Calculated properties

compound & space group & functional & result \\
\hline
RbNa5Be8O11 & P-1, triclinic & r²SCAN & root-mean-square displacement of Rb along one axis at 0 K 0.048 Å; root-mean-square displacement of Na along one axis at 0 K 0.071 Å; root-mean-square displacement of Be along one axis at 0 K 0.061 Å; root-mean-square displacement of O along one axis at 0 K 0.058 Å \\
SrMg2Sb2 & P-3m1, trigonal & r2SCAN+rVV10 & root-mean-square displacement of Sr along one axis at 0 K 0.045 Å; root-mean-square displacement of Mg along one axis at 0 K 0.061 Å; root-mean-square displacement of Sb along one axis at 0 K 0.039 Å \\